Calculated properties

* a-InGaZnO4 obtained at a quenching rate of 3 K ps⁻¹, In atom (bonded to 5 O; 3.82 Å from the defect) at an O vacancy (charge 0; the missing O was bonded to 1 In, 1 Ga and 2 Zn; nearest metals Ga at 1.5 Å, Zn at 1.5 Å, In at 2.2 Å, Zn at 2.5 Å and Zn at 3.6 Å): r2SCAN (remark: such values missed their lab check, which had only other elements; a learned potential made the glass) C_Q (e²qQ/h) of ¹¹⁵In -110 MHz, EFG tensor asymmetry 0.87